First-principles data

V4C2PS (space group P-6m2) was studied in SevenNet-l3i5 (machine-learned potential), where its heat of formation equals -0.72 eV per atom.